[HSE06 hybrid DFT] a-Al₂O₃ on a-SiO₂, Si atom (bonded to 4 O at 1.59 to 1.67 Å; 4.8 Å from the defect's centre; 1.3 Å into the amorphous SiO2 from the interface) at interstitial H (charge +1; 2.3 Å into the amorphous SiO2 from the interface) in a stack (remark: one small model of the interface; includes a wider rearrangement of the stack): ground-state Si partial charge from intrinsic atomic orbitals = 1.82 e